HSE06 gives Fe on Al's site in InAl7N8 (space group Cm) (an ordered alloy, on the 2a site with 4 N neighbours at a mean 1.91 Å) a closest iron–nitrogen distance, charge state +1 of 1.89 Å, an off-center displacement of Fe (charge state +1) of 0.01 Å, a closest iron–nitrogen distance, charge state 0 of 1.95 Å, an off-center displacement of Fe (charge state 0) of 0.01 Å, a closest iron–nitrogen distance, charge state -1 of 2.04 Å and an off-center displacement of Fe (charge state -1) of 0.02 Å.

DD-RSH-CAM gives an iron dopant on a silicon site (Fe$_{\mathrm{Si}}$) in alpha-N$_{4}$Si$_{3}$ (Wyckoff position 6c, coordinated by 4 N at an average distance of 1.74 Å) a closest iron–nitrogen distance, charge state +2 of 1.87 Å, an off-center displacement of Fe (charge state +2) of 0.08 Å, a closest iron–nitrogen distance, charge state +1 of 1.88 Å, an off-center displacement of Fe (charge state +1) of 0.08 Å, a closest iron–nitrogen distance, charge state 0 of 1.87 Å and an off-center displacement of Fe (charge state 0) of 0.10 Å.

r²SCAN gives an iron dopant on an aluminum site (Fe$_{\mathrm{Al}}$) in ordered Sc$_{0.125}$Al$_{0.875}$N (space group Cm) (ordered alloy, Wyckoff position 2a, coordinated by 4 N at an average distance of 1.91 Å) a closest iron–nitrogen distance, charge state 0 of 1.94 Å, an off-center displacement of Fe (charge state 0) of 0.02 Å, a closest iron–nitrogen distance, charge state -1 of 2.01 Å, an off-center displacement of Fe (charge state -1) of 0.05 Å, a closest iron–nitrogen distance, charge state -2 of 2.00 Å and an off-center displacement of Fe (charge state -2) of 0.33 Å.